Simulation summary

rev-vdW-DF2 run on trigonal ordered SnZnSe0.5Te1.5 in #156 finished: formation energy per atom = -0.20 eV per atom
r²SCAN+D3(BJ) run on C24H20O4 in P21/c, at 2 GPa finished: longest O bond length in the first coordination shell = 1.437 Å
PBEsol run on tetragonal ordered Mg0.6Hg0.4S0.6Te0.4 in #119 finished: mean atomic volume = 27.3 Å³ per atom
PBEsol run on rhombohedral Y2Zr2Rh3 in #166 finished: electronic density of states near the Fermi level (within about 0.2 eV) = 0.689 states/eV per atom